gallium nitride (#160), under an applied pressure of 7.5 GPa by N12 => calculated minimum direct band gap 2.287 eV [observed: GaN (2H, P63mc) at ambient pressure: band gap = 3.39 eV (300 K)]
NaCaScF6 (#143) by HSE06 => calculated minimum direct band gap 8.864 eV